Calculated properties

We ran GGA-PBEsol on Pt3SSe3Te2(010) (Cm) (7.8 Å film) and found that its surface formation energy is 0.97 J m-2.
We ran LDA on a free-standing 2D crystal of In4AlGa3S6Se2 and found that its harmonic mean of the directional hole effective masses is 3.460 mₑ.
We ran SCAN+rVV10 on a neutral As-on-Sb antisite (site 3 of 4) in InGa4AsSb4 (Cm) (30-atom cell, from the pure elements) (remark: doubtful: it includes the strain energy of another functional's geometry) and found that its energy of formation is -0.24 eV.
When the neutral copper vacancy in Ca5Cu2Cd (I4/mcm) (32-atom cell) is calculated with r²SCAN, the electronic density of states near the Fermi level (within about 0.4 eV) is 0.704 states/eV per atom.
When a free-standing 2D crystal of indium(III) telluride (P1) (1 layer) is calculated with OFR2, the electron affinity is 4.21 eV.
When NaBa2Sr2Ta3O12 (Fmmm) is calculated with MACE-MPA-0 (machine-learned potential), the maximum zone-centre phonon frequency ω_max of the modelled cell is 793.8 1/cm.
We ran r²SCAN on HfPdCuIn (F-43m) and found that its electronic density of states near the Fermi level (within about 0.4 eV) is 0.376 states/eV per atom.
We ran r²SCAN on V3Ru2Ga2(10-11) (R-3m) (10.7 Å film) and found that its mean NN distance is 2.484 angstrom, its vertical distance between the film's topmost and bottommost nuclei is 10.09 angstrom and its closest atom–atom distance is 2.423 angstrom.
We ran PET-OMat-S+D3(BJ) (machine-learned potential) on Ti substituting for Ga in GaS (R-3m) (1 in 14) and found that its energy of substitution is 0.29 eV.
When dihafnium silicide (I4/mcm) is calculated with HSE12s, the electronic density of states near the Fermi level (within about 0.4 eV) is 0.318 states/eV per atom.
We ran AM05 on Ga substituting for Hf in rock-salt HfC (Fm-3m) (1 in 16) and found that its energy of substitution is 5.87 eV.
When Sr substituting for Rh in TiRh3 (Pm-3m) (1 in 24) is calculated with GGA-PBEsol, the electronic density of states near the Fermi level (within about 0.4 eV) is 0.836 states/eV per atom.